Computed values

the reaction Rh(acac)(cod)* → Rh(acac)* + cod* on Rh(211) precovered with 7.9 O per nm², 1.78 nm² cell, acac: acetylacetonate, cod: 1,5-cyclooctadiene by optB88-vdW//rev-vdW-DF2 (remark: the same calculation in rev-vdW-DF2 missed its lab check on clean surfaces' barriers; the surface itself rearranges; the clean surface was searched harder than the layer; DFT didn't follow the whole path; it binds differently on the clean surface) => energy of the transition state less that on the clean surface, both relative to the gas 2.28 eV
CH3CH2OH* → CH2CH2OH* + H* step on ruthenium(0001) carrying 1.9 preadsorbed 1,3-cyclohexadiene (chd) molecules per nm², 1.59 nm² cell, chd: 1,3-cyclohexadiene by rev-vdW-DF2 (remark: this method missed its lab check on clean surfaces' barriers; the clean surface's cell may differ in width) => energy of the transition state less that on the clean surface, both relative to the gas 0.33 eV
H abstraction, Mo((CH3)3CN)2(N(CH3)2)2(ads) → Mo(CH3C(CH2)(CH3)N)((CH3)3CN)(N(CH3)2)2(ads) + H(ads), on Mo(321) with 16.2 B atoms/nm² preadsorbed, supercell area of 1.67 nm² by r2SCAN+rVV10//rev-vdW-DF2 (remark: the same calculation in rev-vdW-DF2 missed its lab check on clean surfaces' barriers; the barrier may be far too high, as the path may not begin at the reactant's lowest pose; the clean surface was searched harder than the layer) => energy of the transition state less that on the clean surface, both relative to the gas 1.75 eV